Computed values

germanium, Fe on a lattice site, at the measured lattice, charge -2, spin 2, about D2d symmetry, nucleus: Ge with 4 Ge at 2.44 to 2.45 Å, 6.18 Å from the atom with the most spin, mean of 8 alike / DFT-HSE06 (remark: the isotropic part lacks core polarization) / ⁷³Ge A-tensor principal component with the smallest absolute value -1.91 MHz / intermediate-magnitude principal value of the ⁷³Ge hyperfine tensor -1.94 MHz / ⁷³Ge A-tensor eigenvalue of largest magnitude -2.31 MHz